First-principles data

ordered Li₄Sr₀.₅Ca₀.₅B₂O₆ [No. 10]
functional: DFT-PBE
ΔH_mix relative to Li₄CaB₂O₆ (Pnnm) and Li₄SrB₂O₆ (Pnnm): 2.453 meV/atom